CsCl-type LiAu (Pm-3m) by r²SCAN → calculated bandgap 0.0 eV
CdPtO₂(OH)₂ (#12) by the RPA on parting layers (on PBEsol's orbitals, with r²SCAN+rVV10's spacing and relaxation) → RPA interlayer binding energy 55.7 meV/Å^2
KHgPdAlS₄ (#82) by HSE06 → magnetization M 0.0 μB per atom
K₂CaZrTe₄ (#10) by r²SCAN+rVV10 → average volume per atom 34 Å3/atom